DFT results

Crystal  Case  Theory  Remark  Activation energy for migration of the Mo–vacancy pair on Rh sites along [-101] [eV]  Activation energy for migration of the Mo–vacancy pair on Rh sites along [1-21] [eV]
interface diffusion of Mo along the Rh(111)‖3C-SiC(111) coincidence interface (Si-terminated 3C-SiC)  4:3 supercell match, relative rotation 30°, with the strain (0.7% and 0.7%) applied to SiC  RPBE  the same calculation in r2SCAN missed its lab check; an idealized interface  2.04  2.04